With MN12-SX, we obtain for Al2B4N3P3 (C222) (+1.5% uniaxial strain along [100]) a calculated band gap of 1.1 eV. With DD-RSH-CAM, we obtain for ZnMg<sub>3</sub>O<sub>4</sub> (P4/nmm, No. 129) (under biaxial strain of -2.25% in the (001) plane) a calculated band gap of 6.4 eV.